Calculated properties

When Mg3ZnO4 [Cmmm] (+2% biaxial strain in the (001) plane, other dimensions held) is calculated with LDA, the strain energy Es is 9.422 meV per atom and the half-trace of the in-plane stress tensor (compression negative) is 7.852 GPa. When AgAu2CaZn2 [P-3m1] ((0001) plane strained biaxially by -3%) is calculated with MACE-MPA-0 (machine-learned potential), the strain energy Es is 14.92 meV per atom and the half-trace of the in-plane stress tensor (compression negative) is -4.008 GPa. We ran MACE-MPA-0 (machine-learned potential) on CuPd2Sn [I4/mmm] ((010) plane strained biaxially by -4.5%) and found that its strain energy Es is 30.03 meV per atom and its half-trace of the in-plane stress tensor (compression negative) is -5.784 GPa. When Hf2S10Sn3 [P-3m1] (sheared by +5.4% between the [11-20] and [0001] axes) is calculated with rVV10, the strain energy Es is 1.985 meV per atom and the shear component of the stress tensor is 0.502 GPa.